formula & system & theory & remark & quadrupole coupling C_Q of ⁷¹Ga [MHz] \\
\hline
a-InGaZnO$_4$ cooled at a rate of 270 × 10¹² K/s & Ga atom (bonded to 4 O; 3.52 Å from the defect) at interstitial H (charge -1; as H on metal; nearest metals In at 1.8 Å, In at 2.8 Å, Zn at 3.1 Å, Ga at 3.1 Å and Zn at 3.3 Å) & LAK on r2SCAN geometries & such values missed their lab check; a learned potential made the glass; usually not the lowest form at this charge; the sign means little, as η is near 1 & 15.6 \\